Within r²SCAN, the Ge2Pd2U(1 0 3) surface (I4/mmm) (Pd termination above Ge) is found to have an E_surf of 1.07 J m-2.
Within HSE, the (010) surface of SrIrO4 (C2/c) (ending in SrO2 over Ir, from the bulk band edges) is found to have a VBM depth below vacuum of 5.14 eV.
Within r²SCAN+rVV10, the Ba3Bi2Se6(0 0 1) surface (C2/m) (a half layer of Se termination above Bi) is found to have a direction-averaged surface stress (tensile positive) of -0.9 N/m.
Within r²SCAN, the GeLi4O4(1 1 0) surface (Cmcm) (Li termination above 2 Li, from the bulk band edges) is found to have a VBM depth below vacuum of 5.47 eV.
the Cd3Sb3Tl2(1 0 0) surface (C2/m) (TlSb termination above Tl, from the bulk band edges) was studied in r²SCAN+rVV10, where its EA equals 3.79 eV.
A tellurium vacancy in AgInTe4Zn2 (I-42m) was studied in r²SCAN+rVV10 with HSE06 band edges, where its zero-phonon transition energy for electron capture by the q = +2 defect equals 1.13 eV, its reorganization energy for electron capture by the q = +2 defect equals 1.10 eV, its mean phonon energy of the q → q − 1 electron-capture transition with q = +2 equals 7 meV, its lower bound on the Huang–Rhys factor S for electron capture in charge state +2 equals 151.3 and its classical barrier for nonradiative electron capture in the +2 charge state equals 0.00 eV.
Within r²SCAN+rVV10, the As2HgK4(0001) surface (R-3m) (K termination above As) is found to have a direction-averaged surface stress (tensile positive) of 0.3 N/m.
Interstitial H in α-V2O5 (Pmmn) was studied in r²SCAN+rVV10 with HSE06 band edges, where its zero-phonon energy for hole capture at a centre of charge 0 equals 2.46 eV, its E_rel (h⁺ capture at q = 0) equals 0.29 eV, its mean phonon energy E_ph for capture of a hole by the 0 charge state equals 107 meV, its S (Huang–Rhys, lower bound) for h⁺ capture at q = 0 equals 2.7, its classical hole capture barrier from the configuration coordinate diagram (initial charge 0) equals 4.07 eV and its PL peak position for radiative hole capture by the 0 charge state equals 2.17 eV.
Na on Zn's site next to interstitial H in zinc-blende ZnS (F-43m) was studied in HSE, where its spin magnetic moment in the 0 charge state equals 0 μB and its spin magnetic moment in the -2 charge state equals 0 μB.
Within r²SCAN with HSE06 band edges, a copper atom occupying a titanium lattice site in rhombohedral BaO3Ti (R3m) (at the defect's most favorable μ limit) (remark: further charges may be stable) is found to have a defect formation energy ΔH_D,q (q = -1, E_F = E_V) of 2.60 eV, a defect formation energy ΔH_D,q (q = -2, E_F = E_V) of 4.18 eV and a defect formation energy ΔH_D,q (q = -3, E_F = E_V) of 6.97 eV.
Within r²SCAN+rVV10, the Sn4Te5(10-10) surface (P-3m1) (Sn2Te termination above SnTe2 and, on the other side, SnTe2 termination above SnTe2) is found to have a mean surface energy γ of 0.49 J m-2 and an average isotropic surface stress (positive = tensile) of 0.3 N/m.
Within r²SCAN+U, the As2CoO6(10-11) surface (P-31m) (a half layer of Co termination above O) is found to have an energy of occupied surface states above the valence band maximum of 0.39 eV and a direction-averaged surface stress (tensile positive) of -0.9 N/m.